formula; system; method; remark; result
germanium (100) surface in the 2×1 reconstruction with one hydrogen atom at each end of every dimer; "etch step (*Ge)GeF3 + HF(g) → *GeH + GeF4(g) (HF breaking the last Ge-Ge back bond; once the site has reacted with 2 HF), 1.28 nm² cell"; transition-state theory on r2SCAN+rVV10; "this method missed its lab check on barriers; a lower path may exist"; "log10(r/s⁻¹) for barrier crossing per vacant site from the gas at 1 Torr and 25 °C -22.5; log10(r/s⁻¹) for barrier crossing per vacant site from the gas at 1 Torr and 250 °C -11.7; log10(r/s⁻¹) for barrier crossing per vacant site from the gas at 1 Torr and 600 °C -5.8; log₁₀ of the surface reaction rate constant k (s⁻¹) from the adsorbed state at 25 °C -19.4; log₁₀ of the surface reaction rate constant k (s⁻¹) from the adsorbed state at 250 °C -5.8; log₁₀ of the surface reaction rate constant k (s⁻¹) from the adsorbed state at 600 °C 1.4"
H-passivated Si0.5Ge0.5(001)-(2×1) strained to the Si lattice constant (−2.0%); "reaction GeH4(g) + H* → GeH3* + H2(g) (exchange with a surface group; the molecule's Ge atom gives one of its own H atoms to the leaving group, and takes the surface's) at a surface Si atom, 2.36 nm² cell"; transition-state theory on RPBE//r2SCAN+rVV10; "not checked against measurements; a lower path may exist; one random arrangement of the alloy"; "log10(rate/s⁻¹) per free site from the gas at 1 Torr, 400 °C -11.3; log10(rate/s⁻¹) per free site from the gas at 1 Torr, 600 °C -7.5; log10(rate/s⁻¹) per free site from the gas at 1 Torr, 800 °C -5.1; log10(rate/s⁻¹) per free site from the gas at 1 Torr, 1000 °C -3.4"
H-passivated Si(111); "reaction Si2H6(g) + H* → SiH3* + SiH4(g) (exchange with a surface group; the molecule's Si atom gives one of its own H atoms to the leaving group, and takes the surface's) at a surface Si atom, 1.15 nm² cell"; transition-state theory on HSE06-D3(BJ)//r2SCAN+rVV10; "not checked against measurements; a higher saddle may lie on the way"; "log10(rate/s⁻¹) per free site from the gas at 1 Torr, 400 °C -8.1; log10(rate/s⁻¹) per free site from the gas at 1 Torr, 600 °C -5.5; log10(rate/s⁻¹) per free site from the gas at 1 Torr, 800 °C -3.9; log10(rate/s⁻¹) per free site from the gas at 1 Torr, 1000 °C -2.7; log10 k (s⁻¹) for barrier crossing from the adsorbed state, 400 °C -0.8; log10 k (s⁻¹) for barrier crossing from the adsorbed state, 600 °C 2.1"
hydroxylated α-cristobalite SiO2(101) with 4.9 single silanols per nm²; "etch step (*O)2(*S)SiF + H(g) → (*O)(*S)SiF• + *OH (H• breaking the Si-O back bond, from the O side; S in place of one of the site's O neighbours), 1.63 nm² cell"; transition-state theory on r2SCAN+rVV10; "this method missed its lab check on barriers; a lower path may exist; semilocal DFT tends to lower or remove radicals' barriers"; "log10(rate/s⁻¹) per free site, from the gas at 1 Torr and 25 °C -18.5; log10(rate/s⁻¹) per free site, from the gas at 1 Torr and 250 °C -8.3; log10(rate/s⁻¹) per free site, from the gas at 1 Torr and 600 °C -2.9"